Calculated properties

r2SCAN run on Mn replacing Si at the coincidence heterointerface of the tetragonal polymorph of WSi2, (110) face, and the Ti-terminated (111) face of TiN, one impurity atom per 0.71 nm², near-coincidence match of 4:9 surface cells, in-plane rotation 0.2°, misfit accommodated by straining TiN 1.2% and 0.4% (remark: not checked against measurements; an idealized interface, with no sites tried inside the TiN; the conductor would break within itself first) finished: free-surface segregation energy from a substitutional site in bulk WSi2 (negative if bound), solute on the WSi2 fracture surface = -1.42 eV